Computed values

We ran WC on Ti at the In position (Ti_In) (site 2 of 2) in indium gallium aluminum nitride In2GaAlN4 in I-4, tetragonal (site fraction 1/8) (remark: doubtful) and found that its net spin magnetic moment per cell is 0.185 μB and its maximum atom-resolved spin moment is 0.175 μB.
When Au at a substitutional site (Au_Co) in fcc Co (site fraction 1/27) is calculated with r2SCAN (remark: doubtful), the net spin magnetic moment per cell is 48.08 μB.
When a neutral Ga vacancy in In2GaAlO4 in P-3m1 (32-atom cell) is calculated with PBEsol (remark: doubtful: the moment doesn't fit the electron count, so bands are partly filled on this k-mesh), the net spin magnetic moment per cell is 1.503 μB and the maximum atom-resolved spin moment is 0.205 μB.
When a neutral vacant Cd site (Va_Cd) in stannite-type Cu2CdSnS4 (32-atom simulation cell) is calculated with r2SCAN (remark: doubtful: the moment doesn't fit the electron count, so bands are partly filled on this k-mesh), the net spin magnetic moment per cell is 0.888 μB and the maximum atom-resolved spin moment is 0.056 μB.
When a neutral vacant Br site (Va_Br) in K4Cl3Br in R-3m, rhombohedral (+1% biaxial strain in the (0001) plane (cubic {111}), 32-atom supercell) is calculated with PBEsol (remark: doubtful), the net spin magnetic moment per cell is 0.997 μB.
When a neutral vacant As site (Va_As) (site 3 of 5) in Al4BAs5 in Cm, monoclinic (30-atom simulation cell) is calculated with PBE (remark: doubtful), the net spin magnetic moment per cell is 0.248 μB and the maximum atom-resolved spin moment is 0.019 μB.
When neutral Nb on the La site (Nb_La) in barium lanthanum niobium oxide Ba2LaNbO6 in C2/m, monoclinic (40-atom simulation cell) is calculated with PBEsol (remark: doubtful: the moment doesn't fit the electron count, so bands are partly filled on this k-mesh), the net spin magnetic moment per cell is 0.884 μB and the maximum atom-resolved spin moment is 0.220 μB.
When a neutral vacant Li site (Va_Li) (site 3 of 3) in layered Li2MnO3 in C2/m, monoclinic (36-atom simulation cell) is calculated with WC (remark: doubtful), the net spin magnetic moment per cell is 0.357 μB and the maximum atom-resolved spin moment is 2.543 μB.
We ran PBE on a neutral Sc vacancy in O3-NaScO2 in R-3m (28-atom cell) and found that its net spin magnetic moment per cell is 3 μB and its maximum atom-resolved spin moment is 0.359 μB.
We ran r2SCAN on a neutral vacant O site (Va_O) in zinc chromium oxide ZnCr2O4 in I41/amd, tetragonal (28-atom simulation cell) and found that its net spin magnetic moment per cell is 0.001 μB and its maximum atom-resolved spin moment is 2.938 μB.
We ran HSEsol on Cd at the Ga position (Cd_Ga) (site 3 of 6) in a sheet of Ga6SeS5 (site fraction 1/18) (remark: doubtful) and found that its net spin magnetic moment per cell is 1 μB.
We ran PBEsol on a neutral vacant In site (Va_In) in magnesium indium aluminum oxide MgInAlO4 in Imma, orthorhombic (28-atom simulation cell) and found that its net spin magnetic moment per cell is 3 μB and its maximum atom-resolved spin moment is 0.333 μB.